Calculated properties

a shorted MIM structure with TiN(001) plates and a (001)-oriented P4mm PbTiO3 insulator (16 cation planes thick, ending in TiO2 below and PbO above, rock-salt TiN strained to fit the film, abrupt single-domain model, polarized away from the top interface) was studied in spin-polarized r²SCAN+rVV10 on geometries relaxed without spin (remark: the same calculation in HSE06 missed its lab check; the electrode is strained by up to 8.1%; sensitive to the k-mesh; carriers spilled into the film in r2SCAN+rVV10, so barriers and fields reflect a pinned band edge, not the interface), where its Schottky barrier for electrons ΦBn (P away from the contact) equals -0.11 eV, its Φn (P pointing toward the interface) equals -0.28 eV, its EF − EV at the interface that the polarisation points away from equals 2.10 eV and its depth of the valence-band maximum below the electrode Fermi level (P toward the interface) equals 2.27 eV.
Within r²SCAN on HSE06 geometries, Ti at an interstitial site in m-HfO2 (charge +1, spin 1/2, about Ci symmetry, nucleus: O with 4 Hf at 2.14 to 2.24 Å, 4.81 Å from the atom with the most spin, mean of 2 alike) (remark: in a test radical the isotropic part was over 25% off the all-electron value) is found to have an isotropic hyperfine parameter a for ¹⁷O of -1.24 MHz and a ¹⁷O anisotropic HFCC A_aniso (A∥ = A_iso + 2A_aniso) of -0.28 MHz.
Within GGA-PBEsol, charge-compensated Gd/Ti co-doped polar orthorhombic ZrO2 (Pca2_1) with Gd on 12.5% and Ti on 6.25% of cation sites and vacancies on 3.12% of O sites (cell relaxed to zero stress, single Zr26Gd4Ti2O62 SQS, all units switched together through Pbcm, oxygen penetrating the cation planes) (remark: the same calculation in r2SCAN+rVV10 missed its lab check; the polar phase is strongly distorted; real films switch at far lower fields) is found to have an intrinsic Ec from the steepest slope of the path (forward) of 14.9 MV/cm and an intrinsic coercive field from the maximum slope of the switching path, backward of 21.8 MV/cm.
Within LAK, L12 Ni3Sn (at the r2SCAN equilibrium geometry) is found to have a specific Sharvin conductance, (001) plane of 0.246 ×10¹⁵ S/m², a specific Sharvin conductance, (110) plane of 0.272 ×10¹⁵ S/m² and a specific Sharvin conductance, (111) plane of 0.272 ×10¹⁵ S/m².
Within r²SCAN+rVV10, Ni_4/ZrN(100) (clean surface) (lowest-energy isomer identified, without surface reaction) (remark: this method missed its lab check; the flat form isn't level) is found to have an energy released per atom when isolated adatoms aggregate into the cluster (positive if exothermic) of 0.54 eV, a ΔE for detaching one adatom to infinite separation on the surface of 0.89 eV, a formation energy per metal atom (reference: bulk metal) of 0.99 eV, an average binding energy per atom of the supported cluster, free-atom reference (positive = bound) of 3.86 eV and a fragmentation energy into adsorbed clusters of 2 and 2 atoms of 0.64 eV.
Within RPBE + defect scattering theory, interstitial O in CaSi (Cmcm) (remark: not checked against measurements) is found to have a Δρ0,avg/c in the dilute limit of 28.6 μΩ cm per at.%.
wurtzite-type ZnO with calcium substituted on 33.3% of the cation sites (no applied stress, one quasirandom Zn32Ca16O48 supercell, single-domain homogeneous reversal by way of the h-BN-type structure) was studied in r²SCAN (remark: the same calculation in r2SCAN+rVV10 missed its lab check; real films switch at far lower fields), where its intrinsic Ec from the steepest slope of the path (forward) equals 10.1 MV/cm and its intrinsic coercive field from the maximum slope of the switching path, backward equals 10.1 MV/cm.
Within transition-state theory on ωB97M-V//r²SCAN+rVV10, the reaction O-H* + PCl3 → O-PCl2* + HCl on methylated amorphous SiO2 (a model of SiOCH), with 2.8 Si-CH3 and 1.4 OH per nm² (1.45 nm² cell, gas at 10 Pa) (remark: r2SCAN+rVV10 missed its lab check on sticking probabilities; one patch of a glass that a learned potential made; the slab may have a lower form) is found to have an Arrhenius activation energy for reaction from the adsorbed state (250 °C) of 1.57 eV, a log10 of the rate constant from the adsorbed state in s⁻¹ at 250 °C of -3.5, a log10 of the rate constant of the reverse reaction in s⁻¹ at 250 °C of -5.4 and a decadic logarithm of the reaction probability per incident molecule at 250 °C of -15.1.
Within r²SCAN with spin–orbit coupling, LuPt2Si2 (I4/mmm) (remark: not checked against measurements; the lattice has imaginary phonons at 295 K in one or more functionals) is found to have a resistivity–mean free path product for transport along a, constant-λ approximation of 13.5 ×10⁻¹⁶ Ω m², a c-axis ρ₀λ figure of merit in the constant-mean-free-path approximation of 10.4 ×10⁻¹⁶ Ω m² and a ρλ averaged over directions at constant λ of 12.3 ×10⁻¹⁶ Ω m².
Within ωB97M-V without VV10//ωB97X-D3(BJ), gaseous ZnCpEt (name: (cyclopentadienyl)(ethyl)zinc) (remark: not checked against measurements) is found to have an orientationally averaged static electronic polarizability of 15.5 Å³.
a free pair of neutral antimony and xenon atoms (lowest electronic state found, head-on collision, vs. center-of-mass energy) was studied in scalar-relativistic MP2 (remark: not checked against measurements), where its distance of closest approach at 1 eV equals 2.914 Å, its distance of closest approach at 3 eV equals 2.398 Å, its distance of closest approach at 10 eV equals 1.984 Å, its distance of closest approach at 30 eV equals 1.657 Å, its distance of closest approach at 100 eV equals 1.306 Å and its distance of closest approach at 300 eV equals 1.021 Å.
Within LDA, wurtzite ZnO co-doped with Na (4.17% of cation sites) and Ga (4.17% of cation sites) (stress-free, Zn44Na2Ga2O48 SQS supercell, one configuration) (remark: not checked against measurements) is found to have an a lattice parameter of 3.198 Å and a c-axis lattice parameter of 5.161 Å.
Within r²SCAN+rVV10, the etch reaction Ir(s) + 2 HCOOH(g) → Ir(HCOO)2(g) + H2(g) of elemental Ir in bulk form (Fm-3m) is found to have a ΔE_rxn per atom removed (overall reaction) of 4.09 eV.
gaseous W(OH)2 (name: dihydroxotungsten) was studied in PBE0-D3(BJ)//ωB97X-D3(BJ) (remark: not checked against measurements; a ground state's spin is unsure), where its vertical ionization energy equals 6.86 eV, its IP_ad equals 6.82 eV and its adiabatic electron affinity EA_ad equals 0.49 eV.
Within LAK on r²SCAN geometries, a Ga atom (bonded to 4 O; to 5 O without the defect; 3.60 Å from the defect) at interstitial H (charge -1; as a hydroxyl; nearest metals Ga at 2.4 Å, Ga at 2.6 Å, Zn at 2.9 Å, In at 2.9 Å and Zn at 3.0 Å) in amorphous InGaZnO4 (remark: such values missed their lab check; a learned potential made the glass; it may ionize in a larger cell; metals trap two of the electrons, and in HSE06 such forms are almost never as stable as charge +1; includes a lasting rearrangement of the glass) is found to have a ⁷¹Ga C_Q of -12.6 MHz.
AlHBr2* on W(110) was studied in r²SCAN+rVV10//rev-vdW-DF2 (remark: the same calculation in rev-vdW-DF2 missed its lab check; some starts fell apart, so it may be short-lived), where its chemisorption or physisorption energy (negative if bound) equals -3.37 eV and its formation energy referenced to solid Al and gas-phase HBr and H2 equals -5.04 eV.